Simulation summary

At the rev-vdW-DF2 level, the W(CO)₅ adsorbate on W(110) shows a shortest bond from adsorbate W to surface W of 2.63 Å, a shortest bond from adsorbate C to surface W of 2.03 Å, a shortest bond from adsorbate O to surface W of 2.03 Å, a longest W-C bond length within the adsorbate of 2.65 Å, a longest C-O bond length within the adsorbate of 1.35 Å and a longest W-O bond length within the adsorbate of 2.25 Å.